First-principles data

the aqueous cleavage of the Si-C bond of Si(OH)3-CH2SiH3 (a cluster model of SiC or SiCO) by HF, 2 further explicit waters, etchant at 1 mol/L, an alternative to the lowest path found, associative path
functional: PBE0-D3(BJ)/SMD//B3LYP-D4
remark: this method missed its lab check
ΔG‡ at 25 °C (maximum rise in G from the reactants or any prior minimum): 163.9 kJ mol⁻¹